First-principles data

RhMnAsO in P4/nmm, Cl incorporated on the O sublattice (Cl_O), site fraction 1/8 by PBEsol → density of states within about 0.4 eV of the Fermi level 0.289 states/eV per atom, spin polarisation near the Fermi level -1.56 %, net spin moment of the cell 0.282 μB, largest spin moment on one atom 3.735 μB
fluorite-type Sn2Pt, Cu incorporated on the Pt sublattice (Cu_Pt), 25% Cu doping by r2SCAN (remark: doubtful) → density of states within about 0.4 eV of the Fermi level 0.364 states/eV per atom
Nb8CN3 in P-3m1, Cl substituting for N (site 2 of 2), 1 in 12 by BEEF-vdW → density of states within about 0.4 eV of the Fermi level 0.484 states/eV per atom
Zn3CuHf4 in P4/mmm, neutral Hf vacancy (V_Hf) (14-fold site), 32-atom simulation cell by PBEsol → density of states within about 0.4 eV of the Fermi level 0.764 states/eV per atom
Y8AsP3Te4 in R-3m, Lu incorporated on the Y sublattice (Lu_Y) (next to 1 As, 2 P and 3 Te), site fraction 1/16 by r2SCAN → density of states within about 0.4 eV of the Fermi level 0.346 states/eV per atom
NiRh7 in Fm-3m, Zn incorporated on the Ni sublattice (Zn_Ni), site fraction 1/4 by PBEsol → density of states within about 0.4 eV of the Fermi level 1.357 states/eV per atom, spin polarisation near the Fermi level -4.40 %, net spin moment of the cell 6.905 μB, largest spin moment on one atom 0.883 μB
Zn2RhIr2Y3Mg in Amm2, neutral Rh antisite on the Y site (Rh_Y) (site 1 of 2), 36-atom simulation cell by PBEsol → density of states within about 0.4 eV of the Fermi level 0.477 states/eV per atom
hP12-WB2, Ir incorporated on the W sublattice (Ir_W), site fraction 1/16 by PBEsol → density of states within about 0.4 eV of the Fermi level 0.273 states/eV per atom
AgMg3Ba4 in P4/mmm, In incorporated on the Mg sublattice (In_Mg) (14-fold site), site fraction 1/12 by LDA → density of states within about 0.4 eV of the Fermi level 0.875 states/eV per atom
Zn5Ir6Ge in Cmmm, neutral Ge antisite on the Zn site (Ge_Zn) (site 3 of 3), 36-atom simulation cell by PBEsol → density of states within about 0.4 eV of the Fermi level 0.356 states/eV per atom
GaAlV4 in Cmmm by PBEsol → density of states within about 0.4 eV of the Fermi level 0.965 states/eV per atom, energy of mixing from V2Ga and V2Al in the I4/mmm structure 5.627 meV/atom
MgGa5 in R32, neutral Mg vacancy, 24-atom cell by HSE06 → density of states within about 0.4 eV of the Fermi level 0.327 states/eV per atom
Bi2InSr in P4/mmm, neutral O in an interstitial position (O_i), 32-atom simulation cell by GAM → density of states within about 0.4 eV of the Fermi level 0.493 states/eV per atom
In3Ag8 in C2/m by r2SCAN → density of states within about 0.4 eV of the Fermi level 0.266 states/eV per atom
Cr2La2C3 in C2/m, Cu incorporated on the Cr sublattice (Cu_Cr), site fraction 1/8 by mBEEF → density of states within about 0.4 eV of the Fermi level 0.629 states/eV per atom
TaPdNiTe3, neutral Pd-on-Ni antisite in a sheet, 36-atom cell by HSE03 (remark: doubtful) → density of states within about 0.4 eV of the Fermi level 0.280 states/eV per atom